Calculated properties

Task: estimate the DFT (PBEsol) result for CsPbIClBr (space group Pmmm) (shear strain of +1.5% between the [010] and [100] directions).
Answer: mean distance to the nearest neighbour 3.148 Å, shortest distance from Cl to its first shell of neighbours 2.802 Å and longest distance from Cl to its first shell of neighbours 2.802 Å

Q: What does DFT (PBE) give for PtPd (space group R$\bar{3}$m) (constrained to the CoPd lattice)?
A: The mean distance to the nearest neighbour is 2.621 Å and the mean distance from the Pt site to its 12 nearest neighbours is 2.671 Å.

Task: estimate the DFT (r2SCAN) result for Hf3Zr3AlGe (space group R-3) (on the lattice of Hf3Zr3AlSn).
Answer: mean distance to the nearest neighbour 2.841 Å and mean distance from the Ge site to its 12 nearest neighbours 3.106 Å

Task: estimate the DFT (PBEsol) result for ordered Hf$_{0.25}$Ti$_{0.75}$Si (space group Pm) (+2.4% strain along [001], no Poisson relaxation).
Answer: mean distance to the nearest neighbour 2.504 Å, shortest distance from Si to its first shell of neighbours 2.404 Å and longest distance from Si to its first shell of neighbours 2.866 Å

Q: What does DFT (PBEsol) give for Sc$_5$GaN$_6$ (space group P3m1) (constrained to the In$_5$GaN$_6$ lattice)?
A: The mean distance to the nearest neighbour is 2.100 Å and the mean distance from the Sc site to its 4 nearest neighbours is 2.136 Å.

Q: What does PBE+D3(BJ) give for Mo2SSe3 (space group P-6m2) (+1.5% biaxial strain in the (0001) plane, other dimensions held)?
A: The mean distance to the nearest neighbour is 2.498 Å, the shortest distance from Se to its first shell of neighbours is 2.531 Å and the longest distance from Se to its first shell of neighbours is 2.539 Å.

Q: What does DFT (PBEsol) give for Mg5ZnO6 (space group C2/m) (+3% shear strain between [001] and [010])?
A: The mean distance to the nearest neighbour is 2.078 Å, the shortest distance from O to its first shell of neighbours is 2.070 Å and the longest distance from O to its first shell of neighbours is 2.177 Å.

Q: What does DFT (PBEsol) give for ordered Hf$_{0.5}$Zr$_{0.5}$Ge$_2$SiO$_8$ (space group C2/m) (under biaxial strain of -2.25% in the (001) plane, other dimensions fixed)?
A: The mean distance to the nearest neighbour is 1.846 Å, the shortest distance from Ge to its first shell of neighbours is 1.863 Å and the longest distance from Ge to its first shell of neighbours is 1.890 Å.

Q: What does DFT (PBEsol) give for GaAl$_2$N$_3$ (space group Cmc2$_1$) (under biaxial strain of -2.4% in the (001) plane, other dimensions fixed)?
A: The mean distance to the nearest neighbour is 1.866 Å, the shortest distance from Ga to its first shell of neighbours is 1.906 Å and the longest distance from Ga to its first shell of neighbours is 1.929 Å.

Q: What does DFT (PBE) give for Hg$_3$Bi$_2$ (space group P$\bar{3}$m1) (constrained to the Au$_3$Bi$_2$ lattice)?
A: The mean distance to the nearest neighbour is 2.929 Å.

Task: estimate the DFT (PBEsol) result for Sc$_3$AlC (space group Pm$\bar{3}$m) (constrained to the Ti$_3$AlC lattice).
Answer: mean distance to the nearest neighbour 2.242 Å and mean distance from the Sc site to its 2 nearest neighbours 2.071 Å

Q: What does rev-vdW-DF2 give for ordered Sn$_{0.2}$Ge$_{0.8}$S$_{0.2}$Te$_{0.8}$ (space group R3m) (under biaxial strain of +1.5% in the (11$\bar{2}$0) plane, other dimensions fixed)?
A: The mean distance to the nearest neighbour is 2.834 Å, the shortest distance from S to its first shell of neighbours is 2.754 Å and the longest distance from S to its first shell of neighbours is 3.143 Å.

Task: estimate the DFT (PBE) result for wurtzite Si$_{0.5}$Ge$_{0.5}$ (+2% strain along [1$\bar{1}$00], no Poisson relaxation).
Answer: mean distance to the nearest neighbour 2.433 Å, shortest distance from Si to its first shell of neighbours 2.433 Å and longest distance from Si to its first shell of neighbours 2.448 Å

Q: What does DFT (PBEsol) give for ordered In$_{0.5}$Ga$_{0.5}$As$_{0.5}$Sb$_{0.5}$ (space group Pm) (constrained to the InGaPSb lattice)?
A: The mean distance to the nearest neighbour is 2.521 Å and the mean distance from the As site to its 4 nearest neighbours is 2.535 Å.

Task: estimate the DFT (PBEsol) result for rutile germanium dioxide (space group P4$_2$/mnm) (+2% strain along [001], no Poisson relaxation).
Answer: mean distance to the nearest neighbour 1.905 Å, shortest distance from Ge to its first shell of neighbours 1.905 Å and longest distance from Ge to its first shell of neighbours 1.918 Å

Task: estimate the DFT (r2SCAN) result for ZrNb2MoN4 (space group P3m1) (on the lattice of ZrW2MoN4).
Answer: mean distance to the nearest neighbour 2.193 Å and mean distance from the Nb site to its 6 nearest neighbours 2.203 Å